Benchmark for HfSe3 (P21/m)

Band gap: calculated: HSEsol 0.68 eV; rev-vdW-DF2 0.00 eV; vdW-DF-cx 0.00 eV; r²SCAN+D3 0.53 eV; HSE 0.95 eV; r²SCAN 0.58 eV; OFR2 0.40 eV; TM 0.48 eV; DFT-LDA 0.20 eV; an optimally tuned hybrid with spin-orbit coupling 0.99 eV; optB86b-vdW 0.00 eV; BEEF-vdW 0.49 eV; HSE06 with spin-orbit coupling 0.89 eV; GW (G₀W₀@r²SCAN) 1.21 eV | experiment: 1.02 eV (optical gap, ZrSe3 type, diffuse reflectance spectroscopy)
Highest zone-center phonon (calculated without LO-TO splitting): calculated: HSE06+D3(BJ) 300.1 cm⁻¹; rVV10 259 cm⁻¹; r²SCAN+D3(BJ) 293.8 cm⁻¹; optB88-vdW 267.8 cm⁻¹; r²SCAN+rVV10 292 cm⁻¹ | experiment: 296 cm⁻¹ (type B, Ag diatomic stretching mode, Raman scattering); 295 cm⁻¹ (298 K, Ag mode, Raman)